Computed values

compound & symmetry & system & theory & remark & ²⁹Si isotropic hf coupling (Axx + Ayy + Azz)/3 [MHz] & ²⁹Si dipolar hyperfine coupling T (A∥ = a_iso + 2T) [MHz] \\
\hline
diamond cubic Si & Fd-3m & S on Si's site next to S on Si's site, charge +1, spin 1/2, about D3d symmetry, nucleus: Si with 4 Si at 2.35 to 2.37 Å, 2.36 Å from the atom with the most spin, mean of 12 alike & DD-PBE0 on HSE06 geometries & probably depends on the cell's size; sensitive to the k-mesh; the isotropic part lacks core polarization & 2.93 & -0.31 \\
4H-SiC & P63mc & Ga on Si's site next to S on C's site, 4H polytype, charge 0, spin 1/2, on the hexagonal site of C and the hexagonal site of Si, about C1 symmetry, nucleus: Si with 3 C at 1.84 Å and 1 S at 2.17 Å, 3.62 Å from the atom with the most spin & DD-PBE0 on HSE06 geometries & may not be the lowest state of this charge; the cell is far too small for this state; sensitive to the k-mesh; the isotropic part lacks core polarization & -9.86 & -7.92 \\